## bare Mo(110) slab, C atom (in CH3Al; bonded to 3 H and Al) of the adsorbed product of the step AlMe2* → AlMe* + Me* (earlier: AlMe3 monomer dissociates at its bond to Me), adsorbed at an areal density of 0.89/nm²
r2SCAN ΔSCF on r2SCAN+rVV10 geometries results
remark: its lab check passed, but had no case like this; the product may have lower forms; a charge-transfer final state, so the main line may lie higher
C 1s XPS peak position on a Fermi-referenced binding-energy scale calibrated with one measured line: 283.54 eV

## hydroxylated monoclinic HfO$_{2}$(-111) surface (2.3 terminal OH/nm², 2.3 bridging OH/nm²), C atom (bonded to 2 H, N and C; one of 3 alike) of intact adsorbed NEt3, adsorbed at an areal density of 0.76/nm²
PBEsol ΔSCF on r2SCAN+rVV10 geometries results
remark: its lab check passed, but had no case like this
C 1s core ionization energy (relative to the vacuum level of the surface with no adsorbate, calibrated using one experimental peak): 290.56 eV